Simulation summary

Cd2ZnSeTe2 in Cmc21, (010) surface, 11.4 Å film | HSE06 | conduction band minimum below the vacuum level: 3.8 eV
In2AlN2As in Imm2, (100) surface, 3.7 Å film | SOGGA | conduction band minimum below the vacuum level: 3.5 eV
Ga2SeS in Cm, sheet, 1 layer | r2SCAN+D3(BJ) (remark: doubtful) | conduction band minimum below the vacuum level: 3.5 eV
A-type O3Y2(10-11) surface in P-3m1, No. 164, 16.6 Å thick layer | HISS | conduction band minimum below the vacuum level: 1.0 eV [experimental value: O3Y2 (Ia-3): electron affinity = 1.84 eV]